Computed values

At the G₀W₀@r2SCAN level, Cu6Zn6Al [Fmm2] shows an inelastic mean free path of electrons at 5 eV by G0W0 of 2.7 nm.

According to G₀W₀@r2SCAN, GaS2 [R3m] has an inelastic mean free path of electrons at 5 eV by G0W0 of 1.2 nm, a lifetime of holes at 2 eV by G0W0 of 2.0 fs and an inelastic mean free path of holes at 2 eV by G0W0 of 0.7 nm.

At the G₀W₀@r2SCAN level, Ag2Te3 [R-3m] shows an inelastic mean free path of electrons at 5 eV by G0W0 of 2.1 nm, a lifetime of holes at 2 eV by G0W0 of 4.4 fs and an inelastic mean free path of holes at 2 eV by G0W0 of 3.4 nm.

At the G₀W₀@r2SCAN level, Ba2Hg3S2 [P4/nmm] (start: r²SCAN) shows an inelastic mean free path of electrons at 5 eV by G0W0 of 2.3 nm.